Simulation summary

formula; case; method; remark; C_Q (e²qQ/h) of ²H [MHz]; asymmetry η_Q of the quadrupole coupling tensor
amorphous InZnO_x (In/Zn = 1/2); "H atom (neighbours Zn at 1.60 Å (which has 3 O), Zn at 1.71 Å (3 O); nearest O at 2.63 and 2.75 Å) at an O vacancy holding one H (charge -1; as H on metal; the missing O was bonded to 1 In and 3 Zn; nearest metals Zn at 1.9 Å, Zn at 2.1 Å, In at 2.3 Å, Zn at 2.4 Å and Zn at 2.8 Å)"; LAK on r2SCAN geometries; "such values missed their lab check, which had only other elements; a learned potential made the glass; it may ionize in a larger cell; metals trap two of the electrons, and in HSE06 such forms are almost never as stable as charge +1"; 0.064; 0.42